Formula & Space group & Functional & Result \\
\hline
PrCeNa₂Se₄ & P2/m, no. 10 & r2SCAN+rVV10 & M_tot (excl. Pr 4f) 0.00 μB per formula unit \\
Pr₃CeN₄ & Cmmm, no. 65 & r²SCAN & M_tot (excl. Pr 4f) 0.49 μB per formula unit; magnetization excluding the Pr 4f moments 0.041 T; Fermi-level spin polarization in percent (Pr 4f moments excluded) 72 \\